Simulation summary

Within r2SCAN+rVV10, one tin atom on an unsupported 1T-HfSe₂ monolayer with two selenium vacancies, one on each side, at the closest possible distance (at the energy maximum along the penetration reaction coordinate) (remark: the spin state depends on the k-mesh) is found to have a Hirshfeld magnetic moment of Sn of 0.27 Bohr magnetons and a total magnetisation of 0.0 Bohr magnetons.